r2SCAN run on N_O near the a-SiO2/a-InGaZnO4 interface, 1.1 Å into the a-InGaZnO4 from interface 2 (remark: one site in one model; shallow levels aren't counted; a charge that is stable in HSE06 wasn't tried in r2SCAN) finished: q(EF = E_VBM), a-InGaZnO4 = 0.00 e, most stable charge state when EF lies at the CBM of a-InGaZnO4 = -1 e